Calculated properties

Task: estimate the r²SCAN result for F_i in a-Ga-Zn-O (Ga:Zn = 1:5) (site occupied as fluoride at defect charge -1, F lying 1.99 Å from one Ga and 2.13 and 2.19 Å from two Zn cations, electron chemical potential at the CBM, ½F$_2$ reference state) (remark: a learned potential made the glass; not checked against measurements; one site in one model).
Answer: formation energy of the defect in the -1 charge state -3.19 eV

Task: estimate the ωB97M-V/SMD//B3LYP-D4 with 12 explicit outer waters result for [CeBr(H$_2$O)$_8$]²⁺(aq) (tricapped trigonal prismatic, doublet).
Answer: total outer-water charge (IAO) 0.51 e